Simulation summary

Formula  System  Functional  Remark  Surface energy γ (mean of both faces) [J m-2]  Relative energy ΔE referenced to monoclinic P21/c bulk [meV per cation]  Magnitude of the vacuum-level step across the film [eV]
a free-standing (010) film of 5 cation layers cut from monoclinic (P21/c) Hf0.5Zr0.5O2  Hf and Zr in alternate planes, bare  LDA on r²SCAN+rVV10 geometries  not checked against measurements; it may have no barrier to the lower form; only metastable  2.0  658.6  0.17